Relaxed structures from a DFT study of Nb on Ir's site at the antiphase boundary on (110) in IrAl (Pm-3m)

They can include metastable forms and reference structures, such as a clean host or a free molecule. Learned potentials proposed many of the starting structures, and made any amorphous part.

A guest at one site (Al66Ir65Nb, net moment 0.4 μB), relaxed in r2SCAN with forces of up to 0.11 eV/Å left:
132
Lattice="0 8.4674 0 -8.9811 0 0 -1.4968 0.7234 23.4705" pbc="T T T"
Ir -8.978 1.731 0.926
Ir -5.985 1.732 0.925
Ir -2.991 1.733 0.926
Al -7.481 3.849 0.932
Al -4.488 3.849 0.931
Al -1.493 3.849 0.931
Ir -8.978 5.967 0.926
Ir -5.985 5.967 0.927
Ir -2.991 5.966 0.925
Al -7.482 8.082 0.934
Al -4.487 8.082 0.935
Al -1.494 8.082 0.934
Al -4.488 1.727 3.05
Al -1.494 1.727 3.05
Ir -8.979 3.846 3.029
Ir -5.984 3.846 3.029
Ir -2.991 3.846 3.028
Ir -8.977 8.078 3.035
Ir -5.986 8.079 3.034
Ir -2.991 8.077 3.032
Al -7.482 1.728 3.051
Al -7.482 5.961 3.053
Al -4.488 5.963 3.051
Al -1.494 5.962 3.051
Ir -8.98 1.725 5.133
Ir -5.984 1.725 5.134
Ir -2.991 1.716 5.132
Ir -8.979 5.953 5.142
Ir -5.984 5.953 5.141
Ir -2.991 5.958 5.138
Al -7.481 3.838 5.167
Al -4.479 3.837 5.162
Al -1.504 3.836 5.162
Al -7.482 8.074 5.177
Al -4.493 8.072 5.173
Al -1.489 8.072 5.173
Ir -8.993 3.807 7.226
Ir -5.971 3.809 7.227
Ir -2.991 3.818 7.234
Ir -8.981 8.077 7.245
Ir -5.982 8.076 7.244
Ir -2.992 8.059 7.237
Al -7.481 1.704 7.3
Al -4.481 1.709 7.301
Al -1.501 1.709 7.302
Al -4.48 5.944 7.302
Al -1.502 5.944 7.303
Al -7.483 5.957 7.301
Ir -2.991 1.602 9.349
Al -7.482 3.884 9.304
Ir -9 5.876 9.331
Ir -5.967 5.874 9.33
Ir -8.949 1.645 9.422
Ir -6.011 1.641 9.421
Ir -2.994 5.799 9.361
Al -4.458 7.974 9.433
Al -1.525 7.975 9.432
Al -4.502 3.756 9.457
Al -1.481 3.759 9.456
Al -7.482 7.991 9.46
Nb -7.483 2.382 11.527
Al -8.953 4.725 11.639
Al -6.005 4.723 11.641
Al -2.988 0.461 11.654
Al -2.99 4.61 11.66
Al -9.11 8.76 11.693
Al -5.848 8.763 11.691
Ir -4.598 2.588 11.754
Ir -1.377 2.59 11.752
Ir -7.477 6.838 11.757
Ir -4.443 6.79 11.76
Ir -1.535 6.79 11.759
Al -2.988 2.487 13.755
Ir -7.479 4.578 13.842
Al -8.972 6.716 13.799
Al -5.986 6.715 13.8
Al -2.989 6.706 13.819
Ir -7.478 8.887 13.844
Al -8.988 2.498 13.855
Al -5.972 2.498 13.854
Ir -4.481 4.596 13.859
Ir -1.496 4.596 13.859
Ir -4.469 8.836 13.881
Ir -1.509 8.836 13.881
Al -8.971 4.594 15.925
Al -5.987 4.594 15.925
Al -2.989 4.589 15.926
Al -8.971 8.822 15.93
Al -5.988 8.822 15.931
Al -2.989 8.823 15.949
Ir -7.479 2.473 15.983
Ir -4.481 2.473 15.973
Ir -1.497 2.473 15.972
Ir -7.48 6.712 15.96
Ir -4.49 6.704 15.965
Ir -1.488 6.704 15.964
Al -8.98 2.467 18.058
Al -5.979 2.467 18.058
Al -2.989 2.467 18.059
Ir -7.48 4.582 18.072
Ir -4.486 4.585 18.071
Ir -1.492 4.584 18.07
Al -8.974 6.701 18.053
Al -5.986 6.701 18.053
Al -2.989 6.699 18.052
Ir -7.48 8.819 18.076
Ir -4.487 8.814 18.074
Ir -1.491 8.814 18.074
Ir -7.48 2.463 20.182
Ir -4.486 2.462 20.18
Ir -1.493 2.462 20.18
Al -8.977 4.579 20.17
Al -5.983 4.579 20.17
Al -2.99 4.58 20.17
Ir -7.48 6.695 20.178
Ir -4.487 6.695 20.179
Ir -1.492 6.695 20.178
Al -8.976 8.813 20.173
Al -5.984 8.813 20.173
Al -2.99 8.811 20.172
Al -8.977 2.459 22.288
Al -5.984 2.459 22.288
Al -2.99 2.459 22.288
Ir -7.481 4.577 22.288
Ir -4.487 4.576 22.287
Ir -1.493 4.576 22.287
Al -8.978 6.693 22.288
Al -5.984 6.693 22.288
Al -2.99 6.693 22.287
Ir -7.481 8.808 22.289
Ir -4.487 8.81 22.288
Ir -1.493 8.809 22.288

A guest at one site (Al66Ir65Nb, net moment 2.6 μB), relaxed in r2SCAN:
132
Lattice="0 8.4674 0 -8.9811 0 0 -1.4968 0.7234 23.4705" pbc="T T T"
Ir -8.978 1.731 0.928
Ir -5.984 1.732 0.93
Ir -2.99 1.731 0.928
Al -7.481 3.848 0.937
Al -4.487 3.848 0.938
Al -1.493 3.848 0.937
Ir -8.978 5.965 0.928
Ir -5.984 5.965 0.93
Ir -2.99 5.965 0.929
Al -7.481 8.081 0.937
Al -4.487 8.081 0.938
Al -1.493 8.081 0.937
Ir -8.978 3.845 3.031
Ir -5.984 3.845 3.032
Ir -2.99 3.844 3.032
Ir -8.978 8.078 3.032
Ir -5.984 8.078 3.032
Ir -2.99 8.079 3.032
Al -7.481 1.727 3.054
Al -4.487 1.727 3.053
Al -1.493 1.727 3.053
Al -7.481 5.96 3.055
Al -4.487 5.96 3.055
Al -1.493 5.96 3.055
Ir -8.979 1.72 5.133
Ir -5.984 1.72 5.133
Ir -2.991 1.72 5.135
Ir -8.978 5.953 5.135
Ir -5.985 5.953 5.135
Ir -2.991 5.953 5.135
Al -7.481 3.836 5.174
Al -4.488 3.836 5.174
Al -1.493 3.836 5.174
Al -7.481 8.068 5.172
Al -4.488 8.068 5.171
Al -1.493 8.068 5.171
Ir -8.978 3.82 7.233
Ir -5.984 3.82 7.233
Ir -2.991 3.821 7.233
Ir -8.979 8.051 7.229
Ir -5.984 8.052 7.229
Ir -2.991 8.052 7.23
Al -7.482 1.707 7.295
Al -4.482 1.707 7.301
Al -1.499 1.707 7.301
Al -7.482 5.94 7.312
Al -4.488 5.939 7.304
Al -1.493 5.939 7.304
Ir -8.981 1.604 9.329
Ir -5.982 1.601 9.328
Ir -2.992 1.589 9.355
Al -4.487 3.745 9.437
Al -1.496 3.746 9.438
Al -7.482 3.75 9.437
Ir -8.989 5.828 9.356
Ir -5.975 5.827 9.355
Ir -2.992 5.822 9.352
Al -7.483 7.975 9.431
Al -4.479 7.977 9.422
Al -1.503 7.978 9.421
Al -9.031 0.471 11.559
Al -5.928 0.47 11.56
Al -8.973 4.677 11.642
Al -5.987 4.677 11.643
Al -2.989 4.695 11.644
Al -2.989 0.452 11.66
Ir -4.468 2.618 11.728
Ir -1.51 2.62 11.729
Ir -4.493 6.84 11.725
Ir -1.487 6.842 11.724
Ir -7.479 2.586 11.758
Ir -7.482 6.844 11.758
Al -9.02 2.536 13.792
Al -5.94 2.536 13.792
Al -2.99 2.458 13.791
Al -9.032 6.647 13.803
Al -5.93 6.647 13.803
Al -2.99 6.738 13.784
Nb -7.48 8.813 13.778
Ir -7.48 4.605 13.862
Ir -4.468 4.603 13.866
Ir -1.511 4.603 13.866
Ir -4.501 8.834 13.864
Ir -1.477 8.835 13.864
Al -8.966 4.586 15.943
Al -5.994 4.586 15.943
Al -2.989 4.586 15.943
Al -2.989 8.82 15.919
Ir -7.479 2.465 15.968
Ir -4.478 2.474 15.974
Ir -1.5 2.474 15.974
Ir -7.479 6.71 15.968
Ir -4.475 6.696 15.978
Ir -1.503 6.696 15.978
Al -9.002 8.823 15.974
Al -5.958 8.823 15.973
Al -8.971 2.467 18.054
Al -5.989 2.467 18.054
Al -2.989 2.463 18.059
Ir -7.48 4.581 18.097
Ir -4.487 4.577 18.082
Ir -1.492 4.577 18.083
Al -8.972 6.692 18.055
Al -5.988 6.692 18.055
Al -2.989 6.693 18.062
Ir -7.48 8.811 18.092
Ir -4.483 8.812 18.083
Ir -1.496 8.812 18.083
Ir -7.48 2.455 20.191
Ir -4.487 2.458 20.186
Ir -1.492 2.458 20.185
Al -8.976 4.576 20.179
Al -5.984 4.576 20.179
Al -2.99 4.575 20.176
Ir -7.48 6.695 20.194
Ir -4.487 6.692 20.186
Ir -1.493 6.692 20.186
Al -8.977 8.809 20.179
Al -5.983 8.809 20.179
Al -2.99 8.809 20.181
Al -8.977 2.456 22.293
Al -5.984 2.456 22.293
Al -2.99 2.457 22.291
Ir -7.48 4.573 22.296
Ir -4.487 4.573 22.293
Ir -1.493 4.573 22.293
Al -8.977 6.691 22.293
Al -5.984 6.69 22.293
Al -2.99 6.69 22.292
Ir -7.48 8.808 22.297
Ir -4.486 8.807 22.294
Ir -1.494 8.807 22.294

A guest at one site (Al66Ir65Nb, net moment 2.7 μB), relaxed in r2SCAN:
132
Lattice="0 8.4674 0 -8.9811 0 0 -1.4968 0.7234 23.4705" pbc="T T T"
Ir -8.978 1.733 0.934
Ir -5.984 1.734 0.937
Ir -2.99 1.733 0.934
Al -7.481 3.849 0.941
Al -4.487 3.849 0.942
Al -1.493 3.85 0.94
Ir -8.978 5.967 0.933
Ir -5.984 5.967 0.937
Ir -2.99 5.967 0.934
Al -7.481 8.084 0.942
Al -4.487 8.084 0.942
Al -1.493 8.083 0.94
Ir -8.978 3.847 3.036
Ir -5.984 3.847 3.037
Ir -2.99 3.847 3.036
Ir -8.978 8.081 3.036
Ir -5.984 8.081 3.037
Ir -2.99 8.081 3.036
Al -7.481 1.729 3.06
Al -4.487 1.729 3.06
Al -1.494 1.729 3.059
Al -7.481 5.963 3.06
Al -4.487 5.963 3.06
Al -1.493 5.963 3.059
Ir -8.978 1.721 5.139
Ir -5.984 1.721 5.139
Ir -2.991 1.721 5.14
Ir -8.978 5.955 5.139
Ir -5.985 5.955 5.139
Ir -2.99 5.954 5.139
Al -7.481 3.837 5.178
Al -4.488 3.837 5.178
Al -1.494 3.837 5.178
Al -7.481 8.071 5.178
Al -4.487 8.071 5.178
Al -1.494 8.071 5.178
Ir -8.978 3.818 7.236
Ir -5.984 3.818 7.236
Ir -2.991 3.818 7.237
Ir -8.979 8.053 7.236
Ir -5.984 8.053 7.236
Ir -2.991 8.052 7.236
Al -7.481 1.706 7.31
Al -4.487 1.706 7.31
Al -1.494 1.706 7.31
Al -7.481 5.94 7.311
Al -4.487 5.941 7.307
Al -1.494 5.941 7.308
Ir -8.978 1.586 9.353
Ir -5.986 1.585 9.353
Ir -2.991 1.584 9.355
Al -7.482 3.746 9.435
Al -4.487 3.743 9.436
Al -1.495 3.744 9.436
Ir -8.983 5.819 9.351
Ir -5.979 5.818 9.351
Ir -2.991 5.822 9.352
Al -7.482 7.974 9.434
Al -4.49 7.976 9.439
Al -1.493 7.976 9.439
Al -8.969 0.444 11.644
Al -5.991 0.443 11.645
Al -2.99 0.441 11.642
Al -8.976 4.684 11.644
Al -5.984 4.683 11.645
Al -2.989 4.692 11.639
Ir -7.479 2.606 11.704
Ir -4.467 2.605 11.716
Ir -1.511 2.606 11.715
Ir -7.481 6.821 11.709
Ir -4.491 6.837 11.722
Ir -1.489 6.838 11.723
Al -9.017 2.485 13.719
Al -5.943 2.485 13.719
Al -2.989 2.485 13.799
Ir -4.476 4.617 13.841
Ir -1.504 4.617 13.841
Al -8.967 6.72 13.768
Al -5.993 6.719 13.768
Al -2.99 6.72 13.772
Ir -4.477 8.831 13.844
Ir -1.503 8.832 13.844
Ir -7.481 4.607 13.851
Ir -7.481 8.838 13.852
Nb -7.48 2.466 15.924
Al -9.013 4.639 15.923
Al -5.947 4.639 15.923
Al -2.99 4.563 15.923
Al -9.016 8.767 15.925
Al -5.945 8.767 15.925
Al -2.989 8.843 15.924
Ir -4.497 2.468 15.962
Ir -1.482 2.468 15.962
Ir -7.48 6.703 15.958
Ir -4.472 6.702 15.962
Ir -1.507 6.702 15.962
Al -2.989 2.461 18.037
Al -9.007 2.462 18.099
Al -5.954 2.462 18.099
Ir -7.48 4.582 18.082
Ir -4.478 4.585 18.083
Ir -1.501 4.586 18.083
Al -8.966 6.696 18.064
Al -5.995 6.695 18.064
Al -2.99 6.694 18.06
Ir -7.48 8.81 18.081
Ir -4.477 8.802 18.086
Ir -1.502 8.802 18.086
Ir -7.48 2.457 20.204
Ir -4.482 2.458 20.193
Ir -1.498 2.458 20.193
Al -8.971 4.581 20.174
Al -5.99 4.581 20.174
Al -2.99 4.578 20.178
Ir -7.48 6.694 20.211
Ir -4.486 6.691 20.192
Ir -1.493 6.691 20.192
Al -8.971 8.804 20.175
Al -5.989 8.804 20.175
Al -2.99 8.806 20.179
Al -8.978 2.457 22.298
Al -5.983 2.457 22.298
Al -2.99 2.458 22.3
Ir -7.48 4.572 22.304
Ir -4.487 4.574 22.297
Ir -1.493 4.574 22.297
Al -8.977 6.692 22.298
Al -5.984 6.692 22.298
Al -2.99 6.691 22.295
Ir -7.481 8.812 22.306
Ir -4.487 8.808 22.297
Ir -1.493 8.808 22.297

A guest at one site (Al66Ir65Nb, net moment 2.7 μB), relaxed in r2SCAN:
132
Lattice="0 8.4674 0 -8.9811 0 0 -1.4968 0.7234 23.4705" pbc="T T T"
Ir -8.983 1.733 0.944
Ir -2.984 1.732 0.944
Al -7.474 3.854 0.942
Al -4.494 3.854 0.942
Al -1.493 3.852 0.946
Ir -8.978 5.966 0.943
Ir -2.989 5.966 0.943
Al -7.474 8.077 0.943
Al -4.493 8.077 0.943
Al -1.493 8.08 0.946
Ir -5.984 1.733 0.954
Ir -5.984 5.967 0.963
Ir -8.978 3.846 3.045
Ir -2.991 3.846 3.045
Ir -8.978 8.08 3.045
Ir -2.991 8.08 3.045
Al -7.481 1.728 3.069
Al -4.487 1.728 3.069
Al -1.494 1.728 3.071
Ir -5.984 3.843 3.052
Al -7.48 5.962 3.068
Al -4.488 5.962 3.068
Al -1.494 5.962 3.065
Ir -5.984 8.083 3.053
Ir -8.978 5.954 5.149
Ir -2.991 5.954 5.149
Ir -8.979 1.72 5.15
Ir -5.985 1.721 5.153
Ir -2.991 1.72 5.15
Al -7.481 3.836 5.186
Al -4.488 3.835 5.186
Al -1.494 3.837 5.185
Ir -5.985 5.954 5.152
Al -7.481 8.07 5.186
Al -4.488 8.07 5.186
Al -1.494 8.069 5.185
Ir -8.979 3.818 7.246
Ir -5.985 3.819 7.248
Ir -2.991 3.818 7.246
Ir -8.979 8.052 7.246
Ir -5.985 8.051 7.247
Ir -2.991 8.051 7.246
Al -7.481 1.706 7.319
Al -4.488 1.706 7.318
Al -1.494 1.706 7.318
Al -7.481 5.939 7.319
Al -4.487 5.939 7.319
Al -1.494 5.94 7.318
Ir -8.98 1.586 9.362
Ir -5.983 1.585 9.363
Ir -2.991 1.585 9.363
Al -7.482 3.742 9.445
Al -4.488 3.742 9.446
Al -1.494 3.743 9.446
Ir -8.978 5.82 9.364
Ir -5.984 5.82 9.364
Ir -2.991 5.819 9.364
Al -7.482 7.977 9.446
Al -4.488 7.975 9.447
Al -1.494 7.976 9.447
Al -8.976 0.448 11.648
Al -5.982 0.447 11.648
Al -2.989 0.447 11.649
Al -8.976 4.681 11.648
Al -5.983 4.681 11.648
Al -2.989 4.681 11.65
Ir -7.48 2.6 11.724
Ir -4.487 2.603 11.727
Ir -1.492 2.604 11.727
Ir -7.48 6.837 11.726
Ir -4.485 6.836 11.73
Ir -1.492 6.837 11.731
Al -8.977 2.485 13.774
Al -5.983 2.484 13.774
Al -2.99 2.484 13.771
Ir -7.48 4.602 13.838
Ir -4.487 4.605 13.847
Ir -1.492 4.606 13.847
Al -8.975 6.718 13.776
Al -5.985 6.717 13.775
Al -2.99 6.718 13.779
Ir -7.48 8.842 13.84
Ir -4.487 8.84 13.847
Ir -1.492 8.84 13.847
Ir -7.48 2.471 15.93
Ir -4.479 2.471 15.941
Ir -1.499 2.471 15.941
Al -8.97 4.594 15.913
Al -5.99 4.594 15.913
Al -2.99 4.592 15.91
Ir -7.48 6.703 15.924
Ir -4.486 6.704 15.943
Ir -1.493 6.705 15.943
Al -8.97 8.817 15.914
Al -5.99 8.817 15.914
Al -2.99 8.819 15.91
Al -9.009 2.463 17.99
Al -5.951 2.463 17.991
Ir -4.477 4.59 18.049
Ir -1.503 4.59 18.049
Al -8.965 6.697 18.025
Al -5.996 6.697 18.025
Al -2.99 6.697 18.033
Ir -4.477 8.802 18.05
Ir -1.503 8.802 18.049
Al -2.99 2.463 18.056
Ir -7.481 4.583 18.053
Ir -7.481 8.807 18.054
Nb -7.481 2.459 20.172
Ir -4.493 2.458 20.176
Ir -1.486 2.458 20.176
Al -9.013 4.624 20.166
Al -5.948 4.624 20.166
Al -2.99 4.552 20.166
Ir -7.48 6.692 20.175
Ir -4.474 6.692 20.176
Ir -1.505 6.693 20.176
Al -9.012 8.762 20.166
Al -5.949 8.762 20.166
Al -2.99 8.833 20.166
Al -9.011 2.457 22.34
Al -5.95 2.457 22.34
Al -2.99 2.457 22.275
Ir -7.48 4.581 22.302
Ir -4.477 4.585 22.304
Ir -1.503 4.585 22.304
Al -8.965 6.691 22.305
Al -5.996 6.691 22.305
Al -2.99 6.691 22.298
Ir -7.48 8.803 22.302
Ir -4.477 8.797 22.304
Ir -1.503 8.797 22.304

A guest at one site (Al66Ir65Nb, net moment 2.6 μB), relaxed in r2SCAN:
132
Lattice="0 8.4674 0 -8.9811 0 0 -1.4968 0.7234 23.4705" pbc="T T T"
Ir -8.987 1.742 0.944
Ir -5.983 1.738 0.941
Ir -2.98 1.743 0.944
Al -1.493 3.848 0.947
Ir -8.987 5.955 0.944
Ir -5.983 5.961 0.942
Ir -2.98 5.955 0.944
Al -1.493 8.082 0.924
Al -7.469 3.848 0.955
Al -4.499 3.848 0.955
Al -7.513 8.082 0.989
Al -4.454 8.082 0.989
Al -7.474 1.733 3.064
Al -4.494 1.733 3.064
Al -1.493 1.73 3.068
Ir -8.979 3.845 3.051
Ir -5.984 3.846 3.07
Ir -2.989 3.845 3.051
Al -7.474 5.956 3.065
Al -4.494 5.956 3.065
Al -1.494 5.958 3.068
Ir -8.984 8.079 3.052
Ir -5.984 8.079 3.063
Ir -2.984 8.079 3.053
Ir -8.978 1.719 5.153
Ir -5.985 1.717 5.16
Ir -2.991 1.719 5.153
Al -7.48 3.836 5.191
Al -4.489 3.836 5.191
Al -1.494 3.835 5.188
Ir -8.978 5.954 5.153
Ir -5.985 5.957 5.161
Ir -2.991 5.953 5.153
Al -7.481 8.069 5.192
Al -4.488 8.069 5.192
Al -1.494 8.069 5.195
Al -7.481 1.706 7.322
Al -4.488 1.705 7.322
Al -1.494 1.706 7.32
Ir -8.978 3.818 7.251
Ir -5.984 3.818 7.254
Ir -2.991 3.818 7.251
Al -7.481 5.94 7.322
Al -4.488 5.94 7.321
Al -1.494 5.939 7.32
Ir -8.979 8.052 7.252
Ir -5.985 8.053 7.256
Ir -2.991 8.051 7.253
Ir -8.979 1.588 9.368
Ir -5.984 1.588 9.37
Ir -2.991 1.586 9.368
Al -1.494 3.743 9.45
Ir -8.979 5.821 9.368
Ir -5.984 5.82 9.369
Ir -2.991 5.819 9.368
Al -7.482 3.743 9.45
Al -4.488 3.742 9.45
Al -7.481 7.977 9.45
Al -4.489 7.976 9.451
Al -1.494 7.976 9.45
Al -8.976 0.448 11.65
Al -5.983 0.447 11.651
Al -2.989 0.448 11.651
Ir -7.48 2.604 11.733
Ir -4.486 2.604 11.734
Ir -1.492 2.605 11.734
Al -8.977 4.682 11.651
Al -5.982 4.681 11.652
Al -2.989 4.682 11.652
Ir -7.481 6.837 11.731
Ir -4.486 6.837 11.734
Ir -1.492 6.838 11.734
Al -8.976 2.484 13.78
Al -5.984 2.484 13.78
Al -2.99 2.485 13.781
Ir -7.48 4.607 13.848
Al -8.977 6.719 13.78
Al -5.984 6.719 13.779
Al -2.989 6.718 13.781
Ir -7.48 8.839 13.846
Ir -4.486 8.84 13.849
Ir -1.493 8.84 13.849
Ir -4.486 4.606 13.851
Ir -1.492 4.607 13.851
Ir -7.48 2.467 15.941
Ir -4.486 2.471 15.949
Ir -1.492 2.471 15.948
Al -8.976 4.589 15.911
Al -5.984 4.589 15.91
Al -2.99 4.589 15.913
Ir -7.48 6.708 15.941
Ir -4.487 6.705 15.949
Ir -1.492 6.705 15.948
Al -8.977 8.823 15.909
Al -5.983 8.823 15.91
Al -2.989 8.823 15.907
Al -8.971 2.469 18.036
Al -5.99 2.469 18.037
Al -2.99 2.466 18.033
Ir -7.48 4.579 18.031
Al -8.97 6.692 18.037
Al -5.99 6.692 18.037
Al -2.99 6.694 18.033
Ir -7.48 8.812 18.039
Ir -4.48 8.813 18.049
Ir -1.499 8.813 18.049
Ir -4.486 4.579 18.051
Ir -1.494 4.579 18.051
Al -8.965 4.576 20.147
Al -5.996 4.576 20.147
Al -9.01 8.81 20.113
Al -5.951 8.81 20.113
Ir -7.481 2.463 20.16
Ir -4.477 2.469 20.157
Ir -1.503 2.47 20.157
Al -2.99 4.576 20.155
Ir -7.481 6.686 20.161
Ir -4.477 6.682 20.157
Ir -1.503 6.682 20.157
Al -2.99 8.81 20.177
Al -2.99 2.433 22.286
Al -9.012 2.504 22.286
Al -5.949 2.504 22.286
Ir -7.481 4.574 22.286
Ir -4.475 4.574 22.286
Ir -1.506 4.574 22.286
Al -9.012 6.643 22.286
Al -5.949 6.644 22.286
Al -2.99 6.714 22.286
Nb -7.481 8.808 22.286
Ir -4.493 8.807 22.286
Ir -1.488 8.808 22.286
